Computed values

We ran MACE-MPA-0 (machine-learned potential) on Cu$_2$AgAsS$_4$ in Pmn2$_1$ and found that its bulk modulus B is 55 GPa. When Al$_2$CaS$_4$ in I422 is calculated with PBEsol, the bulk modulus B is 44 GPa. We ran MACE-MPA-0 (machine-learned potential) on ZrTaRu2 in Fm-3m and found that its bulk modulus B is 188 GPa. We ran PBEsol on Rh$_5$IrV$_2$ in I4/mmm and found that its bulk modulus B is 299 GPa. When B$_7$NP$_6$ in I$\bar{4}$m2 is calculated with PBEsol, the bulk modulus B is 183 GPa. We ran rVV10 on Zn$_3$Sb$_6$SeS$_2$ in Cm (remark: doubtful: it relaxed to a cell whose proportions differ from the given one's by over 8%) and found that its bulk modulus B is 33 GPa. When CoPd$_5$ in P4/mmm is calculated with PET-OMat-S (machine-learned potential) (remark: not the ground state), the bulk modulus B is 156 GPa. When Sn$_2$V$_2$ZrHf in Cmcm is calculated with PBEsol, the bulk modulus B is 136 GPa. We ran PBEsol on Ga$_2$Pd$_2$CaSr in P$\bar{3}$m1 and found that its bulk modulus B is 61 GPa. When MoMnTi in Imma is calculated with PBEsol, the bulk modulus B is 203 GPa. When SrLa2Ga3 in P4/mmm is calculated with MACE-MPA-0 (machine-learned potential), the bulk modulus B is 41 GPa. We ran HISS on Li$_3$Cl$_2$At in Imm2 and found that its bulk modulus B is 21 GPa. We ran r2SCAN on Al2CuAgTe4 in I-42m and found that its bulk modulus B is 53 GPa. We ran MACE-MPA-0 (machine-learned potential) on Cr$_2$TaN in Cmmm and found that its bulk modulus B is 199 GPa. We ran MACE-MPA-0 (machine-learned potential) on Ni2AuZn3 in P4/mmm (remark: doubtful: it relaxed to a cell whose proportions differ from the given one's by over 8%) and found that its bulk modulus B is 127 GPa. When AgMgSe$_2$O$_6$ in C2/m is calculated with PBEsol, the bulk modulus B is 48 GPa. We ran PET-MAD-S 1.6 (machine-learned potential) on Zn$_2$Hg$_2$BeTe$_5$ in R3m and found that its bulk modulus B is 44 GPa. We ran PBEsol on AgLu$_4$LaS$_8$ in R3m and found that its bulk modulus B is 66 GPa. We ran GFN1-xTB (tight binding) on Nb7Ta in I4/mmm and found that its bulk modulus B is 113 GPa. We ran SevenNet-l3i5 (machine-learned potential) on SnSc$_2$ in P6$_3$/mmc and found that its bulk modulus B is 64 GPa. We ran PBEsol on Zr$_3$Y$_3$Sb$_5$As in Cm and found that its bulk modulus B is 84 GPa. When ZnPt$_4$La in P$\bar{6}$m2 is calculated with PBEsol, the bulk modulus B is 179 GPa. When In$_2$MoSbO$_8$ in Cmmm is calculated with SevenNet-0 (machine-learned potential) (remark: not the ground state), the bulk modulus B is 175 GPa. We ran PET-OMat-S+D3(BJ) (machine-learned potential) on HfAg$_2$BaS$_4$ in I222 and found that its bulk modulus B is 41 GPa.